PbSi3C2Ge2 in Cm; PET-MAD-S 1.6 (machine-learned potential); volume 18.5 Å³/atom